Simulation summary

Crystal; Symmetry; Theory; Reflectance dip wavelength [nm]; Reflectance at the dip [%]
Y8C3O; R-3m, no. 166; r2SCAN+rVV10; 510; 26